| Formula | Case | Functional | Result |
|---|---|---|---|
| the first transition state in the aqueous cleavage of the Si-O bond of Si(NH2)3-OSiH3 (a cluster model of silicon oxynitride) by HF2⁻ | 3 further explicit waters, etchant at 1 mol/L, associative path; at this point: Si-F forms | ωB97M-V/SMD//B3LYP-D4 | Wiberg bond index of the Si–O bond to the leaving group 0.69; partial charge on the central Si from IAO population analysis 1.81 e; charge of the departing O atom in the intrinsic atomic orbital basis -1.02 e; Wiberg bond order of the Si–F bond being formed 0.12 |
| first transition state encountered when HF and H3O⁺ jointly cleave the Si-O bond of Si(OSiH3)2(OCH3)-OSiH3 (a cluster representing SiO2) in aqueous solution | 3 further explicit waters, etchant at 1 mol/L, its parts already together, associative path; at this point: Si-F forms and 3 H transfers | ωB97M-V/SMD//B3LYP-D4 | Wiberg bond index of the Si–O bond to the leaving group 0.77; partial charge on the central Si from IAO population analysis 1.92 e; charge of the departing O atom in the intrinsic atomic orbital basis -1.00 e; Wiberg bond order of the Si–F bond being formed 0.16 |
| second transition state in the aqueous cleavage of the Si-O bond of Si(CH(CH3)2)(OH)2-OSiH3 (a cluster model of a low-k film or a silane's monolayer) by HF with H3O⁺ | 3 further explicit waters, etchant at 1 mol/L, its parts already together, associative path; at this point: H transfer | ωB97M-V/SMD//B3LYP-D4 | Wiberg bond index of the Si–O bond to the leaving group 0.46; partial charge on the central Si from IAO population analysis 1.81 e; charge of the departing O atom in the intrinsic atomic orbital basis -0.88 e |
| transition state in the aqueous cleavage of the Si-O bond of Si(CH3)-O at a corner of the cage Si4O6, whose other corners bear H (a cluster model of a low-k organosilicate) by water | 3 further explicit waters, in pure water, direct path with no adduct; at this point: Si-O forms, Si-O breaks and 4 H transfers | ωB97M-V/SMD//B3LYP-D4 | Wiberg bond index of the Si–O bond to the leaving group 0.40; partial charge on the central Si from IAO population analysis 1.73 e; charge of the departing O atom in the intrinsic atomic orbital basis -1.03 e; Wiberg bond order of the Si–O bond being formed 0.55 |
| the first transition state in the aqueous cleavage of the Si-O bond of SiF3-OGe(OH)3 (a cluster model of SiGe's oxide) by HF with H3O⁺ | 3 further explicit waters, etchant at 1 mol/L, its parts already together, associative path; at this point: Si-F forms and H transfer | ωB97M-V/SMD//B3LYP-D4 | Wiberg bond index of the Si–O bond to the leaving group 0.77; partial charge on the central Si from IAO population analysis 2.09 e; charge of the departing O atom in the intrinsic atomic orbital basis -0.97 e; Wiberg bond order of the Si–F bond being formed 0.16 |
| second transition state in the aqueous cleavage of the Si-O bond of Si(CH3)2-O in the ring Si(CH3)2O(SiH2O)2 (a cluster model of a low-k organosilicate) by F⁻ | 3 further explicit waters, etchant at 1 mol/L, associative path; at this point: Si-O breaks | ωB97M-V/SMD//B3LYP-D4 | Wiberg bond index of the Si–O bond to the leaving group 0.28; partial charge on the central Si from IAO population analysis 1.71 e; charge of the departing O atom in the intrinsic atomic orbital basis -1.02 e |
| third intermediate in the aqueous cleavage of the Si-O bond of SiF3-OSiH3 (a cluster model of SiO2) by F⁻ | 3 further explicit waters, etchant at 1 mol/L, associative path; at this point: adduct | ωB97M-V/SMD//B3LYP-D4 | Wiberg bond index of the Si–O bond to the leaving group 0.34; partial charge on the central Si from IAO population analysis 1.98 e; charge of the departing O atom in the intrinsic atomic orbital basis -0.84 e |
| first transition state in the aqueous cleavage of the Si-O bond of Si(OH)3-OH by HF2⁻ | 3 further explicit waters, etchant at 1 mol/L, associative path; at this point: Si-F forms and H transfer | ωB97M-V/SMD//B3LYP-D4 | Wiberg bond index of the Si–O bond to the leaving group 0.71; partial charge on the central Si from IAO population analysis 1.91 e; charge of the departing O atom in the intrinsic atomic orbital basis -0.91 e; Wiberg bond order of the Si–F bond being formed 0.23 |
| fourth transition state in the aqueous cleavage of the Si-O bond of SiH2(OH)-OSiH3 (a cluster model of hydrogen silsesquioxane) by HF with H3O⁺ | 3 further explicit waters, etchant at 1 mol/L, its parts already together, associative path; at this point: Si-O breaks | ωB97M-V/SMD//B3LYP-D4 | Wiberg bond index of the Si–O bond to the leaving group 0.12; partial charge on the central Si from IAO population analysis 1.44 e; charge of the departing O atom in the intrinsic atomic orbital basis -0.90 e |
| third transition state in the aqueous cleavage of the Si-O bond of Si(OH)3-OSiH3 (a cluster model of SiO2) by water | 6 further explicit waters, in pure water, associative path; at this point: Si-O breaks | ωB97M-V/SMD//B3LYP-D4 | Wiberg bond index of the Si–O bond to the leaving group 0.24; partial charge on the central Si from IAO population analysis 1.90 e; charge of the departing O atom in the intrinsic atomic orbital basis -0.86 e |
| first TS on the Si–O cleavage pathway for F⁻ attack on the SiO2 model cluster Si(OSiH3)3-OH in aqueous solution | 3 further explicit waters, etchant at 1 mol/L, associative path; at this point: Si-F forms | ωB97M-V/SMD//B3LYP-D4 | Wiberg bond index of the Si–O bond to the leaving group 0.78; partial charge on the central Si from IAO population analysis 1.90 e; charge of the departing O atom in the intrinsic atomic orbital basis -0.91 e; Wiberg bond order of the Si–F bond being formed 0.18 |
| first transition state in the aqueous cleavage of the Si-O bond of Si(OH)3-OGe(OH)3 (a cluster model of SiGe's oxide) by OH⁻ | 3 further explicit waters, etchant at 1 mol/L, associative path; at this point: Si-O forms and H transfer | ωB97M-V/SMD//B3LYP-D4 | Wiberg bond index of the Si–O bond to the leaving group 0.71; partial charge on the central Si from IAO population analysis 1.87 e; charge of the departing O atom in the intrinsic atomic orbital basis -1.00 e; Wiberg bond order of the Si–O bond being formed 0.37 |
| first intermediate in the aqueous cleavage of the Si-O bond of Si(OCH3)2(CH2OC(O)(CH2CH2CH3))-OCH3 by acid hydrolysis with H3O⁺ | 3 further explicit waters, etchant at 1 mol/L, associative path; at this point: adduct | ωB97M-V/SMD//B3LYP-D4 | Wiberg bond index of the Si–O bond to the leaving group 0.74; partial charge on the central Si from IAO population analysis 1.74 e; charge of the departing O atom in the intrinsic atomic orbital basis -0.75 e |
| TS3 (Si(OSiH3)3-OSiH3 + H3PO4, Si–O cleavage path, SiO2 cluster model, aq.) | 3 further explicit waters, etchant at 1 mol/L, associative path; at this point: Si-O breaks | ωB97M-V/SMD//B3LYP-D4 | Wiberg bond index of the Si–O bond to the leaving group 0.22; partial charge on the central Si from IAO population analysis 1.89 e; charge of the departing O atom in the intrinsic atomic orbital basis -0.86 e |
| the fourth intermediate in the aqueous cleavage of the Si-O bond of SiF3-OSi(OH)3 (a cluster model of SiO2) by water (helped by NH3) | 3 further explicit waters, etchant at 1 mol/L, associative path; at this point: adduct | ωB97M-V/SMD//B3LYP-D4 | Wiberg bond index of the Si–O bond to the leaving group 0.32; partial charge on the central Si from IAO population analysis 1.94 e; charge of the departing O atom in the intrinsic atomic orbital basis -0.86 e |
| the intermediate in the aqueous cleavage of the Si-O bond of Si(OSiH3)2(CH3)-OSiH3 (a cluster model of a low-k organosilicate) by H2F3⁻ | 3 further explicit waters, etchant at 1 mol/L, associative path; at this point: adduct | ωB97M-V/SMD//B3LYP-D4 | Wiberg bond index of the Si–O bond to the leaving group 0.48; partial charge on the central Si from IAO population analysis 1.79 e; charge of the departing O atom in the intrinsic atomic orbital basis -0.98 e; Si-F Wiberg bond order (new bond) 0.44 |